DFT results

r2SCAN+rVV10 predicts that the reaction [C6H9]* + RuO4 → [C6H9]O2RuO2* at a full inhibitor layer of 1-hexyne (bound by BuCCH → C6H9* + ½ H2; 6.3 per nm²), less one molecule per cell, on clean Ru(0001) (slab cell with a surface area of 1.57 nm²) (remark: not checked against measurements; the top may be a constrained point on the way into the layer) has a transition-state level, with the zero of energy at the separated reactants of -0.65 eV.
HSE06-D3(BJ)//r2SCAN+rVV10 with a ωB97M-V cluster correction predicts that the reaction Ru(tmm)(CO)3 → Ru(tmm)(CO)2* + CO (Ru(tmm)(CO)3 = tricarbonyl(trimethylenemethane)ruthenium) on Si(100) (2×1) reconstructed surface with every dimer atom capped by one Cl (slab cell with a surface area of 1.18 nm²) (remark: r2SCAN+rVV10 missed its lab check on barriers) has a transition-state level, with the zero of energy at the separated reactants of 1.74 eV.
optB88-vdW//r2SCAN+rVV10 predicts that the reaction HfCl4 → HfCl3* + Cl* at a full inhibitor layer of aniline (bound by aniline + OH* → C6H6N* + H2O; 3.3 per nm²), less one molecule per cell, on hydroxylated h-La2O3(0001) with 10.0 OH nm⁻² (slab cell with a surface area of 1.20 nm²) (remark: not checked against measurements; from a constrained structure, not a true saddle; the inhibitors move aside, over an unknown barrier; the slab has a lower form; the surface has many forms, and lower ones may exist) has a transition-state level, with the zero of energy at the separated reactants of -1.26 eV, an activation energy Ea referenced to the adsorbed state of 0.48 eV and a change in transition-state energy on inhibition, inhibited minus uninhibited, most favourable site on each surface of 1.65 eV.
rev-vdW-DF2//r2SCAN+rVV10 predicts that the reaction InCp → In* + C5H5* (InCp = (cyclopentadienyl)indium) at a full inhibitor layer of (dimethylamino)trimethylsilane (bound by SiMe3(NMe2) → SiC5H14N* + ½ H2; 2.0 per nm²), less one molecule per cell, on clean Mo(110) (slab cell with a surface area of 1.54 nm²) (remark: not checked against measurements) has a transition-state level, with the zero of energy at the separated reactants of -1.85 eV, an activation energy Ea referenced to the adsorbed state of 0.23 eV, a change in transition-state energy on inhibition, inhibited minus uninhibited, most favourable site on each surface of 0.45 eV and a final-state energy with products adsorbed, relative to reactants at infinite separation of -2.68 eV.
ωB97M-V//r2SCAN+rVV10 predicts that the reaction O-[C3H9Si]* + Y(MeCp)3 → O-Y(MeCp)2* + [C3H9Si]MeCp (Y(MeCp)3 = tris(methylcyclopentadienyl)yttrium) at a full inhibitor layer of (dimethylamino)trimethylsilane (bound by SiMe3(NMe2) + H* → SiC3H9* + C2H7N; 2.5 per nm²) on amorphous HfO2 with 6.7 OH per nm² (1.19 nm² cell) (remark: not checked against measurements; from a constrained structure, not a true saddle; one patch of a glass that a learned potential made) has a transition-state level, with the zero of energy at the separated reactants of 2.79 eV and an activation energy Ea referenced to the adsorbed state of 3.86 eV.
HSE06-D3(BJ)//r2SCAN+rVV10 gives the reaction O-H* + MoCl5 → O-MoCl4* + HCl at a full inhibitor layer of bis(dimethylamino)dimethylsilane (bound by SiMe2(NMe2)2 + H* → SiC4H12N* + C2H7N; 2.0 per nm²) on model native oxide of Mo: a-MoO3, 4.1 OH nm⁻² (slab cell with a surface area of 1.46 nm²) (remark: not checked against measurements; from a constrained structure, not a true saddle; its electronic state is in doubt; one patch of a glass that a learned potential made) a transition-state level, with the zero of energy at the separated reactants of -0.16 eV and a change in transition-state energy on inhibition, inhibited minus uninhibited, most favourable site on each surface of -0.04 eV.
rev-vdW-DF2//r2SCAN+rVV10 predicts that the reaction MoCl5 → MoCl5* (between the inhibitors) at a full inhibitor layer of CF3C2H4SH (bound by CF3C2H4SH → C3H4SF3* + ½ H2; 6.1 per nm²), less one molecule per cell, on clean W(110) (slab cell with a surface area of 1.48 nm²) (remark: not checked against measurements; the inhibitors move aside, over an unknown barrier; the reference layer relaxed to a lower form; the top may be a constrained point on the way into the layer) has a transition-state level, with the zero of energy at the separated reactants of 1.35 eV and an activation energy Ea referenced to the adsorbed state of 1.78 eV.
rev-vdW-DF2//r2SCAN+rVV10 gives the reaction [C6H6N]* + HfCl4 → Cl* + [C6H6N]HfCl3 at a full inhibitor layer of aniline (bound by aniline + OH* → C6H6N* + H2O; 4.9 per nm²), less one molecule per cell, on hydroxyl-covered wurtzite ZnO(0001) (bridging OH coverage 5.6 nm⁻²) (slab cell with a surface area of 1.44 nm²) (remark: not checked against measurements; from a constrained structure, not a true saddle; the constraint may raise the top; the polar slab has an unscreened field) a transition-state level, with the zero of energy at the separated reactants of 0.86 eV and an activation energy Ea referenced to the adsorbed state of 1.34 eV.
r2SCAN+rVV10 predicts that the reaction [C6H6N]* + RuCpEt(CO)2 → Et* + [C6H6N]Ru(C5H5)(CO)2 (RuCpEt(CO)2 = dicarbonyl(cyclopentadienyl)(ethyl)ruthenium) at a full inhibitor layer of aniline (bound by aniline → C6H6N* + ½ H2; 5.4 per nm²) on clean Cu(111) (slab cell with a surface area of 1.48 nm²) (remark: not checked against measurements; a surface atom is drawn up, over an unknown barrier; an inhibitor lifts off the surface, over an unknown barrier; from a constrained structure, not a true saddle) has a transition-state level, with the zero of energy at the separated reactants of 3.28 eV and an activation energy Ea referenced to the adsorbed state of 3.76 eV.
ωB97M-V//r2SCAN+rVV10 gives the reaction O-[C3H9Si]* + Mn(iPr-amd)2 → O-Mn(iPr-amd)* + [C3H9Si]iPr-amd (Mn(iPr-amd)2 = bis(N,N'-diisopropylacetamidinato)manganese) at a full inhibitor layer of (dimethylamino)trimethylsilane (bound by SiMe3(NMe2) + H* → SiC3H9* + C2H7N; 2.8 per nm²) on amorphous SiO2 with 4.1 OH per nm² (1.45 nm² cell) (remark: not checked against measurements; a higher saddle may lie on the way; an unconfirmed saddle; one patch of a glass that a learned potential made; the slab has a lower form) a transition-state level, with the zero of energy at the separated reactants of 2.07 eV and an activation energy Ea referenced to the adsorbed state of 3.14 eV.
rev-vdW-DF2//r2SCAN+rVV10 predicts that the reaction [CHO2]* + Mo(CO)6 → [CHO2]Mo(CO)5* + CO at a full inhibitor layer of HCOOH (bound by HCOOH → CHO2* + ½ H2; 5.6 per nm²), less one molecule per cell, on clean (100) surface of TiN (slab cell with a surface area of 1.78 nm²) (remark: not checked against measurements; from a constrained structure, not a true saddle) has a transition-state level, with the zero of energy at the separated reactants of 0.94 eV.
RPBE//r2SCAN+rVV10 predicts that the reaction Ru(EtCp)(dmpd) → C14H19Ru* + H* (by C-H scission, with the H going to the surface's N; Ru(EtCp)(dmpd) = (2,4-dimethylpentadienyl)(ethylcyclopentadienyl)ruthenium) on bare cubic TaN(100), distorted (slab cell with a surface area of 1.54 nm²) (remark: r2SCAN+rVV10 missed its lab check on barriers; a higher saddle may lie on the way; a structure isn't fully relaxed; its electronic state is in doubt; the ideal slab's distortion is peculiar to this cell) has a transition-state level, with the zero of energy at the separated reactants of 1.44 eV.
optB88-vdW//r2SCAN+rVV10 gives the reaction N-H* + Ru(tmm)(CO)3 → N-Ru(CO)3(tmm·H)* (Ru(tmm)(CO)3 = tricarbonyl(trimethylenemethane)ruthenium) at a full inhibitor layer of pinacolborane (bound by HBpin + H* → BC6H12O2* + H2; 1.7 per nm²) on amorphous Si3N4 with surface densities of 4.3 NH2 and 4.3 NH per nm² (slab cell with a surface area of 1.16 nm²) (remark: not checked against measurements; its edge-sharing tetrahedra may be unusually reactive; one patch of a glass that a learned potential made; the slab has a lower form) a transition-state level, with the zero of energy at the separated reactants of 0.50 eV, an activation energy Ea referenced to the adsorbed state of 1.26 eV, a change in transition-state energy on inhibition, inhibited minus uninhibited, most favourable site on each surface of 0.37 eV and a final-state energy with products adsorbed, relative to reactants at infinite separation of 0.05 eV.
r2SCAN+rVV10 gives the reaction O-[C5H13O2Si]* + HfCl4 → O-HfCl3* + [C5H13O2Si]Cl at a full inhibitor layer of trimethoxy(propyl)silane (bound by Si(nPr)(OMe)3 + H* → SiC5H13O2* + CH4O; 2.0 per nm²), less one molecule per cell, on amorphous WO3 with 4.1 OH per nm² (a model of tungsten's native oxide) (1.46 nm² cell) (remark: not checked against measurements; a higher saddle may lie on the way; an unconfirmed saddle; one patch of a glass that a learned potential made) a transition-state level, with the zero of energy at the separated reactants of 0.91 eV and an activation energy Ea referenced to the adsorbed state of 2.51 eV.
r2SCAN+rVV10 predicts that the reaction O-H* + HfCl4 → O-HfCl3* + HCl at a full inhibitor layer of acetic acid (bound by AcOH + OH* → C2H3O2* + H2O; 4.5 per nm²), less one molecule per cell, on hydroxylated monoclinic ZrO2(-111), with 4.5 bridging OH per nm² (1.33 nm² cell) (remark: not checked against measurements) has a transition-state level, with the zero of energy at the separated reactants of -1.58 eV, an activation energy Ea referenced to the adsorbed state of 0.71 eV, a change in transition-state energy on inhibition, inhibited minus uninhibited, most favourable site on each surface of 0.78 eV, a final-state energy with products adsorbed, relative to reactants at infinite separation of -1.67 eV and a ΔEr for non-interacting reactants going to non-interacting products of -0.97 eV.
r2SCAN+rVV10 gives the reaction [C4H9S]* + MoCl5 → Cl* + [C4H9S]MoCl4 at a full inhibitor layer of butanethiol (bound by BuSH → C4H9S* + ½ H2; 6.5 per nm²), less one molecule per cell, on clean (110) surface of NiAl (slab cell with a surface area of 0.92 nm²) (remark: not checked against measurements; a lower path may exist; from a constrained structure, not a true saddle; the reference layer relaxed to a lower form; the top may be a constrained point on the way into the layer) a transition-state level, with the zero of energy at the separated reactants of -0.41 eV.
optB88-vdW//r2SCAN+rVV10 predicts that the reaction [C4H9S]* + MoO2Cl2 → Cl* + [C4H9S]MoO2Cl at a full inhibitor layer of butanethiol (bound by BuSH → C4H9S* + ½ H2; 7.0 per nm²) on clean Rh(111) (slab cell with a surface area of 0.99 nm²) (remark: not checked against measurements; a lower path may exist; an inhibitor lifts off the surface, over an unknown barrier; from a constrained structure, not a true saddle; includes a rearrangement of the surface; its electronic state is in doubt; r2SCAN+rVV10's magnetism here may be an artefact) has a transition-state level, with the zero of energy at the separated reactants of 4.48 eV and an activation energy Ea referenced to the adsorbed state of 5.06 eV.
optB88-vdW//r2SCAN+rVV10 gives the reaction HfCl4 → HfCl3* + Cl* at a full inhibitor layer of (dimethylamino)trimethylsilane (bound by SiMe3(NMe2) → SiC5H14N* + H*; 2.7 per nm²), less one molecule per cell, on adsorbate-free (111) surface of CoSi2 whose outermost trilayer is Si-Co-Si (slab cell with a surface area of 1.10 nm²) (remark: not checked against measurements; the top may be a constrained point on the way into the layer) a transition-state level, with the zero of energy at the separated reactants of -0.66 eV and a change in transition-state energy on inhibition, inhibited minus uninhibited, most favourable site on each surface of 0.17 eV.
HSE06-D3(BJ)//r2SCAN+rVV10 gives the reaction Ru(Et-chd)* + H2 → Ru(H2)* + Et-chd (with the co-reactant's H-H bond parted) on amorphous Ta2O5 with 4.7 OH per nm², carrying the product of Ru(PhEt)(Et-chd) → RuC8H12* + C8H10* (and then C8H10 leaves to the gas) (slab cell with a surface area of 1.27 nm²) (remark: not checked against measurements; a barrierless path may exist; a higher saddle may lie on the way; a lower path may exist; one patch of a glass that a learned potential made; the precursor's own reaction is doubtful; the slab has a lower form) a transition-state level, with the zero of energy at the separated reactants of 0.99 eV.
r2SCAN+rVV10 predicts that the reaction Ru(PhEt)(Et-chd) → Ru(PhEt)* + Et-chd (with further changes of bonds; Ru(PhEt)(Et-chd) = (1-ethyl-1,4-cyclohexadiene)(ethylbenzene)ruthenium) on 4H-SiC(0001) with each outermost Si atom capped by a single OH (slab cell with a surface area of 0.98 nm²) (remark: this method missed its lab check on barriers; a lower path may exist; from a constrained structure, not a true saddle; on the hexagonally stacked one of this polytype's two terraces) has a transition-state level, with the zero of energy at the separated reactants of 1.87 eV.
rev-vdW-DF2//r2SCAN+rVV10 gives the reaction [C6H5O3P]H* + MoCl5 → [C6H5O3P]MoCl4* + HCl at a full inhibitor layer of phenylphosphonic acid (bound by PhPO3H2 + OH* → PC6H6O3* + H2O; 3.6 per nm²) on amorphous Al2O3 with 7.2 OH/nm² (slab cell with a surface area of 1.11 nm²) (remark: not checked against measurements; one patch of a glass that a learned potential made; the slab has a lower form) a transition-state level, with the zero of energy at the separated reactants of 1.31 eV and an activation energy Ea referenced to the adsorbed state of 2.15 eV.
HSE06-D3(BJ)//r2SCAN+rVV10 gives the reaction O-[C6H11]* + MoCl5 → O-MoCl4* + [C6H11]Cl* at a full inhibitor layer of 3-hexyne (bound by hexyne + H* → C6H11*; 2.8 per nm²) on OH-terminated wz-CoO(0001), 5.7 bridge-bonded OH per nm², a model for cobalt's native oxide (slab cell with a surface area of 1.40 nm²) (remark: not checked against measurements; a higher saddle may lie on the way; an unconfirmed saddle; other bonds change too) a transition-state level, with the zero of energy at the separated reactants of 1.65 eV.